DFT results

Task: estimate the ωB97M-V/SMD//B3LYP-D4 result for peracetic acid oxidation of the Ge–Ge bond of the Ge model cluster Ge(GeH3)2F–GeH3 in water (3 further explicit waters, etchant at 1 mol/L, one-step oxidation) (remark: this method missed its lab check; probably too high, as this functional overestimates saddles with a long O-O bond).
Answer: Gibbs energy of the transition state relative to the separated reactants (3 Ge-O bonds form, Ge-Ge breaks, O-O breaks and H transfer, 25 °C) 128.0 kJ/mol

Task: estimate the ωB97M-V/SMD//B3LYP-D4 result for Ge-H oxidation of GeH(GeH3)2-H (Ge cluster model) by H2O2(aq) (1 further explicit water, etchant at 1 mol/L, one-step oxidation) (remark: this method missed its lab check; probably too high, as this functional overestimates saddles with a long O-O bond).
Answer: ΔG_TS vs. isolated reactants (Ge–O + H–O formation, Ge–H + O–O scission, T = 25 °C) 163.4 kJ/mol

Q: What does ωB97M-V/SMD//B3LYP-D4 give for the aqueous oxidation of the Si-H bond of Si(SiH3)(SnH3)(OH)-H (a cluster model of SiGeSn) by H2O2 (3 further explicit waters, etchant at 1 mol/L, one-step oxidation) (remark: this method missed its lab check; probably too high, as this functional overestimates saddles with a long O-O bond)?
A: The relative Gibbs free energy of the TS (separated reactants = 0, 25 °C, forms Si-O and H-O, breaks Si-H and O-O, transfers 3 H) is 162.1 kJ/mol.

Q: What does PBE0-D3(BJ)/SMD//B3LYP-D4 give for the aqueous cleavage of the Sn-O bond of Sn(OH)3-OSn(OH)3 (a cluster model of SnO2) by OH⁻ (6 further explicit waters, etchant at 1 mol/L, hydrolysis) (remark: this method missed its lab check; in ωB97M-V/SMD it lies below a neighboring minimum, so is no barrier from that side; includes the metal's uptake of water; the metal may hold too few waters; forms with a further bridge, which can be much lower, were left out)?
A: The ΔG‡ (Sn–O cleavage, 25 °C, vs. separated reactants) is -109.2 kJ/mol.

Q: What does PBE0-D3(BJ)/SMD//B3LYP-D4 give for the aqueous cleavage of the Zn-O bond of Zn(OH)(H2O)2-OSn(OH)3 (a cluster model of an oxide of In, Ga, Zn or Sn, such as IGZO or ITO) by acid hydrolysis with H3O⁺ (3 further explicit waters, etchant at 1 mol/L, hydrolysis) (remark: this method missed its lab check; includes the metal's uptake of water; the metal may hold too few waters; forms with a further bridge, which can be much lower, were left out)?
A: The ΔG‡ (Zn–O cleavage, 25 °C, vs. separated reactants) is -82.9 kJ/mol and the ΔG of the product complex vs. separated reactants (25 °C) is -94.5 kJ/mol.

Q: What does ωB97M-V/C-PCM//B3LYP-D4 give for the aqueous oxidation of the Ge-H bond of GeH3-H by peracetic acid (3 further explicit waters, etchant at 1 mol/L, one-step oxidation) (remark: this method missed its lab check; probably too high, as this functional overestimates saddles with a long O-O bond)?
A: The ΔG_TS vs. isolated reactants (Ge–O + H–O formation, Ge–H + O–O scission, T = 25 °C) is 146.8 kJ/mol.

Q: What does ωB97M-V/SMD//B3LYP-D4 give for the aqueous cleavage of the Ta-O bond of TaO(OH)2-OTaO(OH)2 (a cluster model of Ta2O5) by water (helped by NH3) (3 further explicit waters, etchant at 1 mol/L, hydrolysis) (remark: this method missed its lab check; in ωB97M-V/SMD it lies below a neighboring minimum, so is no barrier from that side; includes the metal's uptake of water; the metal may hold too few waters; forms with a further bridge, which can be much lower, were left out)?
A: The ΔG‡ (Ta–O cleavage, 25 °C, vs. separated reactants) is -29.4 kJ/mol.

Task: estimate the PBE0-D3(BJ)/SMD//B3LYP-D4 result for hydrolytic Sn–N bond cleavage with H3O⁺ in acidic aqueous solution (oxidised tin nitride surface modelled as a Sn(OH)3-NHSn(OH)3 cluster) (3 further explicit waters, etchant at 1 mol/L, hydrolysis) (remark: this method missed its lab check; no saddle was found, so a constrained structure stands in for it; includes the metal's uptake of water; the metal may hold too few waters; forms with a further bridge, which can be much lower, were left out).
Answer: ΔG‡ (Sn–N cleavage, 25 °C, vs. separated reactants) -34.6 kJ/mol

Q: What does ωB97M-V/C-PCM//B3LYP-D4 give for the aqueous oxidation of the Si-B bond of SiH2(OH)-BH3⁻ (a cluster model of boron-doped silicon) by H2O2 (3 further explicit waters, etchant at 1 mol/L, one-step oxidation) (remark: this method missed its lab check; probably too high, as this functional overestimates saddles with a long O-O bond)?
A: The Gibbs energy of the transition state relative to the separated reactants (Si-O forms, B-O forms, Si-B breaks, O-O breaks and H transfer, 25 °C) is 136.1 kJ/mol.

Q: What does ωB97M-V/C-PCM//B3LYP-D4 give for HF2⁻ attack on Si(SiH3)3–Cl (molecular model of silicon after a halogen etch) in water with rupture of the Si–Cl bond (3 further explicit waters, etchant at 1 mol/L, direct path with no adduct) (remark: this method missed its lab check; no saddle was found, so a constrained structure stands in for it)?
A: The Gibbs free energy of the transition state (Si–F formation, Si–Cl cleavage) relative to the separated reactants at 25 °C is 63.2 kJ/mol.

Task: estimate the r2SCAN-D4/SMD//B3LYP-D4 result for the aqueous cleavage of the Sn-O bond of Sn(OH)3-OSi(OH)3 (a cluster model of a silicate of Sn) by water (3 further explicit waters, in pure water, hydrolysis) (remark: this method missed its lab check; no saddle was found, so a constrained structure stands in for it; includes the metal's uptake of water; the metal may hold too few waters; forms with a further bridge, which can be much lower, were left out).
Answer: ΔG‡ (Sn–O cleavage, 25 °C, vs. separated reactants) -11.1 kJ/mol

Q: What does ωB97M-V/SMD//B3LYP-D4 give for the aqueous oxidation of the Ge-Ge bond of GeH(GeH3)(SiH3)-GeH3 (a cluster model of SiGe) by H2O2 (3 further explicit waters, etchant at 1 mol/L, one-step oxidation) (remark: this method missed its lab check; probably too high, as this functional overestimates saddles with a long O-O bond)?
A: The Gibbs energy of the transition state relative to the separated reactants (2 Ge-O bonds form, Ge-Ge breaks, O-O breaks and H transfer, 25 °C) is 183.0 kJ/mol.